Calculated properties

Mg₅Se₄Te (R3m, no. 160) by SevenNet-0 (machine-learned potential) => lowest optical phonon frequency at Γ (imaginary shown as negative) 33.87 1/cm
KAg₂BiCl₆ (R-3, no. 148) by r2SCAN => lowest optical phonon frequency at Γ (imaginary shown as negative) 34.22 1/cm, direction-averaged optical dielectric constant 3.070, polarization-averaged long-wavelength refractive index 1.752, birefringence n_∥ − n_⊥ relative to the optic axis -0.250
L12 TiCo₃, +1.2% biaxial strain parallel to (110) by PET-OMat-S (machine-learned potential) => lowest optical phonon frequency at Γ (imaginary shown as negative) 173.2 1/cm
VFeCoSi (F-43m, no. 216), using the VFeCoGa cell parameters by SevenNet-l3i5 (machine-learned potential) => lowest optical phonon frequency at Γ (imaginary shown as negative) 135.6 1/cm
MgTe2 (I4/mcm) by PBEsol => lowest optical phonon frequency at Γ (imaginary shown as negative) 30.73 1/cm
Zr₄CuSnC₂ (P-6m2, no. 187) by PBEsol => lowest optical phonon frequency at Γ (imaginary shown as negative) 46.29 1/cm
CdIn2SnN4 (I-42m) by PBEsol+D3 => lowest optical phonon frequency at Γ (imaginary shown as negative) 100.2 1/cm
Hf₂TiS₅Se (Cm, no. 8), uniaxially strained by +1.5% along [100] by rVV10 => lowest optical phonon frequency at Γ (imaginary shown as negative) -82.57 1/cm